First-principles data

LAK ΔSCF on r²SCAN geometries gives an O atom (neighbours Zn at 1.91 Å (which has 3 O), Ga at 1.91 Å (3 O), Zn at 1.92 Å (4 O), Zn at 2.11 Å (4 O); 2.74 Å from the defect) at an O vacancy (charge 0; the missing O was bonded to 1 In, 1 Ga and 1 Zn; nearest metals In at 1.4 Å, Ga at 1.4 Å, Zn at 2.6 Å, Zn at 3.4 Å and Zn at 3.5 Å) in InGaZnO$_4$ in a low-density amorphous state at 5.24 g/cm³ (remark: not checked against measurements; a learned potential made the glass) an oxygen 1s core-level binding energy minus its mean value in the film without defects of 0.34 eV.